We ran DFT-r2SCAN on BaPdAg2In in Imm2 and found that its N(E_F) is 0.48 per eV per atom.
We ran r2SCAN+rVV10 on La4IrS3 in I4/mmm and found that its N(E_F) is 1.04 per eV per atom.
When Ta4Nb4Pt in I4/mmm is calculated with DFT-r2SCAN, the N(E_F) is 0.72 per eV per atom.
We ran DFT-r2SCAN on CaAu3In2 in P6/mmm and found that its N(E_F) is 0.33 per eV per atom.
When NiCuSn in P42/mmc is calculated with DFT-r2SCAN, the N(E_F) is 0.40 per eV per atom.
When YSb2 in Cmce is calculated with r2SCAN+rVV10, the N(E_F) is 0.24 per eV per atom.
We ran DFT-r2SCAN on Li3PuSb2 in P-3m1 and found that its N(E_F) is 0.078 per eV per atom.
When BaSrPd4Ge2 in P-6m2 is calculated with DFT-r2SCAN, the N(E_F) is 0.51 per eV per atom.
When BaPtZn2Sn in I4mm is calculated with DFT-r2SCAN, the N(E_F) is 0.42 per eV per atom.
When MoCr in Imma is calculated with DFT-r2SCAN, the N(E_F) is 0.32 per eV per atom.
When CaNi5Sb3 in Cmcm is calculated with DFT-r2SCAN, the N(E_F) is 0.51 per eV per atom.
When Y6ZnSe3S2 in C2/m is calculated with DFT-r2SCAN, the N(E_F) is 0.32 per eV per atom.
We ran DFT-r2SCAN on Ca2Ag2In in Immm and found that its N(E_F) is 0.42 per eV per atom.
We ran DFT-r2SCAN on Ba3ZnTe2O9 in P-3m1 and found that its N(E_F) is 0.018 per eV per atom.
We ran r2SCAN+rVV10 on KYCuS3 in P21/m and found that its N(E_F) is 0.54 per eV per atom.
When Mn2Pt2O7 in Fd-3m is calculated with r2SCAN+U, the N(E_F) is 0.25 per eV per atom.
We ran DFT-r2SCAN on NiPd6Cu in P4/mmm and found that its N(E_F) is 1.06 per eV per atom.
We ran DFT-r2SCAN on Rh2Cm5O12 in C2/m and found that its N(E_F) is 0.35 per eV per atom.
When ZrNbTe4 in C2/m is calculated with r2SCAN+rVV10, the N(E_F) is 0.54 per eV per atom.
When NiSn6Bi in C2/m is calculated with DFT-r2SCAN, the N(E_F) is 0.42 per eV per atom.
When ZrMnAl in Imma is calculated with DFT-r2SCAN, the N(E_F) is 0.68 per eV per atom.
We ran DFT-r2SCAN on TlAgCd2F8 in Pmmm and found that its N(E_F) is 0.11 per eV per atom.
We ran DFT-r2SCAN on Lu5Rh3 in P63/mcm and found that its N(E_F) is 0.60 per eV per atom.
When ZnAl5 in Amm2 is calculated with DFT-r2SCAN, the N(E_F) is 0.37 per eV per atom.